DFT results

KBrO3 [R3m]; r2SCAN shifted to the HSE06 gap; n(E ⊥ c) at 589 nm 1.84; n (E ∥ c, λ = 589 nm) 1.61; vs lab value: refractive index 1.678 (trigonal, at 589 nm, in the basal plane), refractive index 1.599 (trigonal, at 589 nm, along c)
LaSiP3 [P2_1/c]; r2SCAN shifted to the HSE06 gap; refractive index (589 nm, 16° from c) 3.58; refractive index n along [010] at λ = 589 nm 3.87; n (λ = 589 nm, E at 20° to a) 3.97
Cs2MnNp2S6 [C2/m]; r2SCAN+rVV10 shifted to the HSE06 gap; refractive index n for 589 nm light polarised normal to (001) 2.18; refractive index for 589 nm light polarised at an angle of 33° to the b-axis 2.55; n (λ = 589 nm, E at 33° to a) 2.73
Tl2InTaCl8 [P2/m]; r2SCAN+rVV10 shifted to the HSE06 gap; refractive index n along [010] at λ = 589 nm 0.84; n (λ = 589 nm, E at 17° to a) 2.07; refractive index (589 nm, 13° from c) 2.20
C8H6S2 [P2_1/c]; r2SCAN+rVV10 shifted to the HSE06 gap; n (λ = 589 nm, E at 36° to a) 1.73; refractive index n along [010] at λ = 589 nm 2.00; refractive index (589 nm, 52° from c) 2.43
NaPbSI [R3m]; r2SCAN shifted to the HSE06 gap + spin-orbit coupling; n(E ⊥ c) at 589 nm 2.87; n (E ∥ c, λ = 589 nm) 2.73
Cs2H2Po [C2/c]; r2SCAN+rVV10 shifted to the HSE06 gap; refractive index (589 nm, 23° from c) 2.11; refractive index n along [010] at λ = 589 nm 2.14; n (λ = 589 nm, E at 44° to a) 2.15
C13H13ClN2O3 [P2_1]; r2SCAN+rVV10 shifted to the HSE06 gap; n (λ = 589 nm, E at 16° to a) 1.68; refractive index n along [010] at λ = 589 nm 1.83; refractive index (589 nm, 13° from c) 1.96
ScCrO4 [C222_1]; r2SCAN+U shifted to the HSE06 gap; refractive index at 589 nm for light polarized along a 2.77; refractive index n along [010] at λ = 589 nm 2.56; n (E ∥ c, λ = 589 nm) 2.64
Ca2SeI2 [R-3m]; r2SCAN+rVV10 shifted to the HSE06 gap; n(E ⊥ c) at 589 nm 2.13; n (E ∥ c, λ = 589 nm) 2.12
Cs2LiAgSe2 [Ibam]; r2SCAN+rVV10 shifted to the HSE06 gap; refractive index at 589 nm for light polarized along a 2.41; refractive index n along [010] at λ = 589 nm 2.33; n (E ∥ c, λ = 589 nm) 2.41
Rb3NiH5 [P4/mbm]; r2SCAN shifted to the HSE06 gap; n(E ⊥ c) at 589 nm 1.75; n (E ∥ c, λ = 589 nm) 1.74
YAcBi2O6 [R3]; r2SCAN shifted to the HSE06 gap + spin-orbit coupling; n(E ⊥ c) at 589 nm 2.35; n (E ∥ c, λ = 589 nm) 2.30
RbK2AsCl6 [R3]; r2SCAN+rVV10 shifted to the HSE06 gap; n(E ⊥ c) at 589 nm 1.84; n (E ∥ c, λ = 589 nm) 1.83
CuCd2InS4 [I-42m]; r2SCAN shifted to the HSE06 gap; n(E ⊥ c) at 589 nm 2.68; n (E ∥ c, λ = 589 nm) 2.57
TaHPo2 [R3m]; r2SCAN+rVV10 shifted to the HSE06 gap; n(E ⊥ c) at 589 nm 4.76; n (E ∥ c, λ = 589 nm) 4.34